Computed values

When the aqueous cleavage of the Si-N bond of Si(NH2)2(OH)-NHSiH3 (a cluster model of silicon nitride) by water (6 further explicit waters, in pure water, associative path) is calculated with r2SCAN-D4/SMD//B3LYP-D4 (remark: this method missed its lab check; the change with temperature is unreliable; ωB97M-V's Si-N barriers are far below those from measured etch rates), the log10 of the Eyring rate per bond in s⁻¹ (80 °C, in pure water) is 5.9 and the log10 of the Eyring rate per bond in s⁻¹ (160 °C, in pure water) is 5.4.